LaY7O8H8 (space group P4mm) by DFT (LDA) (remark: doubtful: it includes the strain energy of another functional's geometry) → energy of mixing from LaOH and YOH in the P4/nmm structure 10.45 meV/atom